Calculated properties

[r2SCAN meta-GGA] am-In2O3, In atom (with a share of the trapped electrons; neighbours O at 2.14, 2.18, 2.19 and 2.24 Å; nearest metal In at 3.04 Å; 4.88 Å from the defect) at interstitial H (charge -1; as a hydroxyl; nearest metals In at 2.3 Å, In at 2.7 Å, In at 2.7 Å, In at 2.8 Å and In at 3.1 Å) (remark: a learned potential made the glass; it may ionize in a larger cell; metals trap two of the electrons, and in HSE06 such forms are almost never as stable as charge +1; includes a lasting rearrangement of the glass): gain of s electrons in the atom's sphere (relative to the same atom without the defect) = 0.10
[RPBE//r²SCAN+rVV10] W(110), with half a layer of O in threefold hollows (2×1), after adsorbing 3.5 Cl per nm², removal of one surface atom as W(g), 1.13 nm² cell (remark: not checked against measurements; an upper bound): removal energy (at the easiest site found, with any ligands taken from the surface) = 8.51 eV
[HSE06 on r²SCAN geometries] amorphous In-Ga-Zn oxide (In:Ga:Zn = 3:1:1), Zn atom (bonded to 5 O; 2.06 Å from the defect) at an O vacancy with one H 4.0 Å away (charge -1; as H on metal; the missing O was bonded to 2 In and 2 Zn; the metals nearest to the vacant site are Ga at 1.6 Å, In at 1.6 Å, Zn at 2.1 Å, Ga at 3.2 Å and Zn at 3.4 Å) (remark: such values missed their lab check; a learned potential made the glass; it may ionize in a larger cell; metals trap two of the electrons, and in HSE06 such forms are almost never as stable as charge +1): quadrupole coupling C_Q of ⁶⁷Zn = -37.2 MHz
[r²SCAN+rVV10] supported Ni6 cluster on low-cristobalite SiO2(101) covered with OSiMe3 at 2.4 groups/nm² and OH at 2.4 groups/nm², lowest form found, unreacted with the surface (remark: this method missed its lab check; may include a change of the surface itself; an atom lies within the surface; rests on an intact structure that is metastable against reacting with the surface): energy per atom relative to the bulk metal = 2.14 eV, binding energy per atom against free atoms (positive if bound) = 2.71 eV, energy to split into adsorbed clusters of 4 and 2 atoms = 2.33 eV, energy to split into adsorbed clusters of 3 and 3 atoms = 2.16 eV
[r²SCAN+rVV10] clean Si0.75Ge0.25(001)-2×1, band of the bend of SiH bonded to three Si (2 modes per cell) at the reacting site after the step PH3(g) → PH2* + H* (at the two atoms of one dimer (bare Si and bare Si)), 2.4 nm² cell (remark: the product may have lower forms): harmonic wavenumber of the band's lowest mode = 611 cm-1, harmonic wavenumber of the band's highest mode = 626 cm-1
[r²SCAN+rVV10] clean, dimer-reconstructed Si0.5Ge0.5(100) with buckled dimers in a p(2×2) cell, etch step (*Ge)(*GeF)(*Si)SiF → (*Ge)(*Si)SiF2 + *Ge (F moving from its neighbour; once the site has reacted with 1 F2), 1.22 nm² cell (remark: its k-points omit Γ, so the gap may be too wide; one random arrangement of the alloy): highest occupied level of the slab (before the step, relative to vacuum) = -5.73 eV, lowest unoccupied level of the slab (before the step, relative to vacuum) = -5.07 eV
[PBEsol on rescaled r²SCAN geometries] hexagonal Ta5N6 in P6_3/mcm, O bound to the N vacancy (remark: not checked against measurements; the real crystal is probably full of vacancies, unlike this ideal one): log10 of the vacancies per host atom needed to trap half of the O (100 °C) = -64.8, log10 of the vacancies per host atom needed to trap half of the O (400 °C) = -36.2, log10 of the vacancies per host atom needed to trap half of the O (800 °C) = -23.0
[rev-vdW-DF2] cluster of 2 Mo atoms on the bare monoclinic ZrO2(-111) surface, lowest form found, unreacted with the surface (remark: the same calculation in r2SCAN+rVV10 missed its lab check; rests on an intact structure that is metastable against reacting with the surface): binding energy per atom against isolated adatoms (positive if bound) = 1.69 eV, energy to detach one atom as an isolated adatom = 3.38 eV
[collision-limit rate theory on CCSD(T)//ωB97X-D3(BJ)] abstraction reaction of Al(CH3CH(CH3)O)(CH3)2 with Br in the gas phase, yielding Al(CH3CH(CH2)O)(CH3)2 and HBr (remark: this method's rates of abstraction were about tenfold off measurements; no saddle was found, and the real rate may be far lower; the pair may be trapped as a complex): log10 of an upper bound on the rate constant in cm³ molecule⁻¹ s⁻¹ (100 °C, high-pressure limit) = -17.3, log10 of an upper bound on the rate constant in cm³ molecule⁻¹ s⁻¹ (200 °C, high-pressure limit) = -15.2, log10 of an upper bound on the rate constant in cm³ molecule⁻¹ s⁻¹ (300 °C, high-pressure limit) = -13.9, log10 of an upper bound on the rate constant in cm³ molecule⁻¹ s⁻¹ (400 °C, high-pressure limit) = -12.9
[r2SCAN meta-GGA] amorphous In-Ga-Zn-O (In:Ga:Zn = 1:1:4), O atom (bonded to 1 In and 3 Zn at 1.91 to 2.16 Å), defect-free, quenched sample 5 (remark: such values missed their lab check; a learned potential made the glass): quadrupole coupling C_Q of ¹⁷O = -3.03 MHz, field-gradient asymmetry η = 0.68
[rev-vdW-DF2] AlH(CH3)2 on the Al/Rh-terminated (110) surface of RhAl at an initial CH3 coverage of 7.9 nm⁻², 1.01 nm² cell: Al-C bond length within the adsorbate = 1.97 Å, Al-H bond length within the adsorbate = 1.61 Å
[RPBE] diffusion of the interstitial H along the coincidence interface of Si-terminated CoSi2(111) with N-terminated WC-type TaN(0001), matched at 7:12 surface cells, rotated by 10.9°, TaN strained by -2.2% and -2.2% (remark: the same calculation in r2SCAN missed its lab check; an idealized interface; a lower structure may exist; the clean interface may be only metastable): migration barrier (along [-101]) = 1.25 eV, migration barrier (along [1-21]) = 1.25 eV, migration barrier in the easiest direction minus the bulk's = 1.04 eV, migration barrier in the easiest direction minus the bulk's, plus the segregation energy = 0.06 eV
[r2SCAN meta-GGA] C diffusion along the Σ7 (321)[-111] symmetric tilt grain boundary in bcc Mo (remark: this method missed its lab check): energy of the substitutional C above the most stable state of C there = 1.40 eV, energy of the interstitial C above the most stable state of C there = 0.00 eV
[harmonic transition-state theory on RPBE//rev-vdW-DF2] the reaction CH3CH2OH* → CH3CHOH* + H* on Ir(111) precovered with 2.5 Me-amd per nm², 1.61 nm² cell, Me-amd: N,N'-dimethylacetamidinate: log10 of the forward rate constant in s⁻¹ (200 °C) = 0.6, log10 of the forward rate constant in s⁻¹ (300 °C) = 2.7, log10 of the forward rate constant in s⁻¹ (400 °C) = 4.2, log10 of the backward rate constant in s⁻¹ (300 °C, per site at unit coverages) = 7.4
[r²SCAN-D4/SMD//B3LYP-D4] oxidation of the Si–C bond in Si(OH)2F-CH3 (a cluster model of a low-k organosilicate dielectric) by aqueous H2SO5, 3 further explicit waters, etchant at 1 mol/L, its parts already together, multistep oxidation (remark: this method missed its lab check; the change with temperature is unreliable): log10 of the Eyring rate per bond in s⁻¹ (80 °C, 1 mol/L of preassociated etchant) = -1.7, log10 of the Eyring rate per bond in s⁻¹ (130 °C, 1 mol/L of preassociated etchant) = -1.1
[rev-vdW-DF2//r²SCAN+rVV10] clean (110)-oriented GaP surface, neutral O atom on P's site, 1.25 nm² cell (remark: r2SCAN+rVV10 missed its lab check; includes a rearrangement of the surface): segregation energy from the sixth atomic layer to the third atomic layer (negative if favourable) = 0.06 eV, segregation energy from the sixth atomic layer to the fourth atomic layer (negative if favourable) = -0.04 eV
[r²SCAN molecular dynamics] GaP in F-43m, recoiling P atom, bonded to 4 Ga, 144-atom cell at 0 K, kicked along [0.75 0.4 1], 54° from pointing at a bonded neighbour, on a line that passes 1.3 Å from the P atom 3.6 Å ahead, one trajectory after a recoil of 14.3 eV: distance of the struck atom from its site (at 3.59 fs) = 0.34 Å, distance of the struck atom from its site (at 6.04 fs) = 0.56 Å, distance of the struck atom from its site (at 8.59 fs) = 0.78 Å, distance of the struck atom from its site (at 12.6 fs) = 1.12 Å, distance of the struck atom from its site (at 18.29 fs) = 1.56 Å, distance of the struck atom from its site (at 26.01 fs) = 2.10 Å
[r²SCAN ΔSCF on r²SCAN+rVV10 geometries] Ru(0001) (clean surface), O atom (bonded to C) of intact adsorbed Co(CO)3(NO), coverage 0.99 per nm² (remark: not checked against measurements; partly dissociated, with a bond stretched by over 18%; a charge-transfer final state, so the main line may lie higher): core-level O 1s binding-energy shift (relative to O bonded to C in gaseous Co(CO)3(NO), after adding the adsorbate-free surface's work function) = -2.60 eV, final-state (screening) part of the O 1s shift (relative to O bonded to C in gaseous Co(CO)3(NO), after adding the adsorbate-free surface's work function) = -2.37 eV
[binary-encounter-Bethe (BEB) theory on G0W0 levels//ωB97X-D3(BJ)] gaseous TaCl4(OEt), name: tetrachloro(ethoxo)tantalum (remark: not checked against measurements): peak total electron-impact ionization cross section = 25.3 Å², electron energy at the peak of the ionization cross section = 72 eV
[rev-vdW-DF2] solid Co(tmeda)(C3H9SSi)2 (C3H9SSi has SMILES C[Si](C)(C)[S-]), molecular crystal, space group C2/c, 6 formula units per primitive cell: mean Co-S bond length = 2.223 Å, mean Co-N bond length = 2.113 Å, shortest intermolecular S-H contact = 2.85 Å, shortest intermolecular H-H contact = 2.17 Å, shortest intermolecular S-C contact = 3.52 Å
[HSE06 hybrid DFT] wurtzite ZnO in P63mc, Ag on Zn's site next to a vacancy of Zn, in its lowest form at each charge (remark: not checked against measurements): change in formation energy at a hydrostatic volume change of -1.5% (charge 0) = 47 meV, change in formation energy at a hydrostatic volume change of +1.5% (charge 0) = -74 meV, change in formation energy at -2% biaxial strain in the (001) plane (charge 0) = 53 meV, change in formation energy at +2% biaxial strain in the (001) plane (charge 0) = -177 meV, change in formation energy at -1% strain under uniaxial stress along [100] in the most favourable orientation (charge 0) = -1 meV, change in formation energy at +1% strain under uniaxial stress along [100] in the most favourable orientation (charge 0) = -45 meV
[RPBE on r²SCAN geometries] hexagonal Pd2Si in P-62m, Mn diffusing by the vacancy mechanism, on Pd's site, paired with a vacancy of Pd (remark: not checked against measurements): solute-vacancy binding energy (positive if they attract) = 0.02 eV
[HSE06 hybrid DFT] alpha-Al2O3 in R-3c, Mg-Y pair (Mg_{Al}–Y_{Al}), charge 0, spin 1/2, about C1 symmetry, nucleus: Al with 6 O at 1.80 to 1.99 Å, 1.97 Å from the atom with the most spin: net spin on the atom (in its Voronoi cell) = -0.008 electrons, net s spin on the atom (in its PAW sphere) = -0.002 electrons, net p spin on the atom (in its PAW sphere) = -0.003 electrons, net d spin on the atom (in its PAW sphere) = -0.002 electrons
[PBEsol on HSE06 geometries] BN in F-43m, Co on B's site, charge 0, spin 1, about Cs symmetry, nucleus: N with 3 B at 1.51 to 1.55 Å and 1 Co at 1.78 Å, 1.78 Å from the atom with the most spin, mean of 2 alike: isotropic ¹⁴N hyperfine coupling a = 1.97 MHz, axial ¹⁴N hyperfine coupling b (A∥ = a + 2b) = 2.72 MHz, quadrupole coupling eQVzz/h of ¹⁴N = -0.67 MHz, net spin on the atom (in its Voronoi cell) = 0.098 electrons
[r²SCAN+rVV10 with HSE06 band edges] monoclinic BiSbTe3 in P2/m, Cr in an interstitial position (Cr_{i}), an ordered alloy (remark: a lower state may be missing; a further charge may be stable; a charge may not be stable; this method missed its lab check): highest stable charge = 2 e
[RPBE//rev-vdW-DF2] reaction Ti(C6H6)2* → Ti(C6H6)* + C6H6* on Si-terminated C54-TiSi2(111) precovered with 1.7 C6H6 per nm², 1.82 nm² cell (remark: the path may rise further; any barrier to entering the layer is left out; only an estimate, as no saddle converged): energy of the transition state relative to the gas-phase reactant = 1.12 eV
[r²SCAN on HSE06 geometries] polar orthorhombic HfO2 in Pca2_1, Zr-O pair (Zr_{Hf}–O_{i}), charge +1, spin 1/2, about C1 symmetry, nucleus: O with 2 Hf at 2.06 to 2.10 Å and 1 Zr at 2.18 Å, 3.4 Å from the atom with the most spin (remark: this charge is never the stable one; the electron may be partly the host's own; in a test radical the isotropic part was over 25% off the all-electron value): isotropic ¹⁷O hyperfine coupling a = -5.85 MHz, axial ¹⁷O hyperfine coupling b (A∥ = a + 2b) = -5.04 MHz
[TASK] near-interfacial B atom occupying one C site in a stack of SiO2 on the polar planes of 4H-SiC, 1.3 Å into the 4H-SiC from interface 1, the Si face, (0001), of 4H-SiC against SiO2, at a site bonded to 4 Si (remark: one site in one model; one charge is only metastable; includes a wider rearrangement of the stack; the same calculation in HSE06 missed its lab check): transition level above valence band of 4H-SiC (+1/0) = -1.73 eV
[RPBE on r²SCAN geometries] TaB2 in P6/mmm, Zr migration by the vacancy mechanism, on Ta's site, paired with a vacancy of Ta (remark: not checked against measurements): solute-vacancy binding energy (positive if they attract) = 0.00 eV
[r²SCAN+rVV10] GaN(0001) with a 3:4 F:top-layer Ga ratio, after substitution of 1.9 N nm⁻² by 3 F apiece, reaction N(surface) + 3 HF(g) → 3 F(surface) + NH3(g), 1.05 nm² cell (remark: not checked against measurements; the polar slab has an unscreened field): mean reaction energy (from zero up to this coverage) = -3.03 eV, mean reaction energy (from 1.0 per nm² up to this coverage) = -2.71 eV
[r2SCAN meta-GGA] melt-quenched amorphous InGaZnO4 (quench rate 3 K/ps), Zn atom (with a share of the trapped electrons; neighbours O at 2.01, 2.07 and 2.07 Å; nearest metal Ga at 2.40 Å; 1.41 Å from the defect) at an O vacancy with one H 3.6 Å away (charge -1; as H on metal; the missing O was bonded to 2 In and 1 Zn; the metals nearest to the vacant site are Zn at 1.4 Å, Ga at 1.5 Å, In at 2.4 Å, Zn at 2.9 Å and Zn at 3.5 Å) (remark: such values missed their lab check; a learned potential made the glass; metals trap two of the electrons, and in HSE06 such forms are almost never as stable as charge +1): quadrupole coupling C_Q of ⁶⁷Zn = -24.6 MHz, field-gradient asymmetry η = 0.52
[HSE06 hybrid DFT] cubic MgO in Fm-3m, Tc substitutional on Mg (Tc_{Mg}), net spin 1 μB at charge 0 and 0 μB at charge -1 (remark: such energies were too low in their lab check): vertical emission energy if radiative (electron capture at charge 0) = 0.12 eV, vertical photoionization energy (electron release from charge -1) = 2.50 eV, vertical emission energy if radiative (hole capture at charge -1) = 4.04 eV, vertical photoionization energy (hole release from charge 0) = 6.42 eV